Calculated properties

Task: estimate the PET-MAD-S 1.6 (machine-learned potential) result for Al4BNPAs3 (Cm, no. 8) (remark: without LO-TO splitting).
Answer: highest Γ-point phonon frequency 739 cm^-1

Task: estimate the rVV10 result for AlGaO2Cl2 (Pmm2, no. 25).
Answer: arithmetic mean of the Voigt and Reuss shear moduli 31.35 GPa, Young's modulus E in the Hill approximation 77.63 GPa and ν_VRH 0.238